Computed values

Task: estimate the PBEsol result for triclinic KNaGa2O4 (space group P-1).
Answer: energy relative to the C2/m order 2.470 meV/atom

Task: estimate the WC result for monoclinic YScN2 (space group Cm) (remark: doubtful: it includes the strain energy of another functional's geometry).
Answer: energy relative to the C2/m order -5.113 meV/atom

Q: What does LDA give for MgZnO2 (space group R-3m) (remark: doubtful: it includes the strain energy of another functional's geometry)?
A: The energy relative to the C2/m order is 8.350 meV/atom.

Task: estimate the PBE+D3(BJ) result for triclinic Hf3ZrSe8 (space group P-1).
Answer: energy relative to the C2/m order -0.071 meV/atom

Q: What does r²SCAN give for triclinic Na2CaZrO4 (space group P-1) (remark: doubtful: it includes the strain energy of another functional's geometry)?
A: The energy relative to the C2/m order is -12.03 meV/atom.

Task: estimate the r²SCAN result for orthorhombic Pb2ScTaS6 (space group Pmna) (remark: doubtful: it includes the strain energy of another functional's geometry).
Answer: energy relative to the C2/m order 21.88 meV/atom

Q: What does PET-OMAD-S (machine-learned potential) give for rhombohedral LaYN2 (space group R-3m)?
A: The energy relative to the C2/m order is -15.12 meV/atom.

Q: What does HSE06 give for NaLiY2S4 (space group P-1) (P-1 order) (remark: doubtful: it includes the strain energy of another functional's geometry)?
A: The energy relative to the C2/m order is 21.84 meV/atom.

Task: estimate the HSEsol result for triclinic Ag2InAlO4 (space group P1) (remark: doubtful: it includes the strain energy of another functional's geometry).
Answer: energy relative to the C2/m order -7.001 meV/atom

Task: estimate the r²SCAN+rVV10 result for Hf2CN (space group C2/m) (R-3m order) (remark: doubtful: it includes the strain energy of another functional's geometry).
Answer: energy relative to the C2/m order -8.343 meV/atom

Q: What does r²SCAN give for rhombohedral K2ClBr (space group R-3m)?
A: The energy relative to the C2/m order is -1.609 meV/atom.

Task: estimate the PBE result for rhombohedral ScInN2 (space group R-3m).
Answer: energy relative to the C2/m order -12.05 meV/atom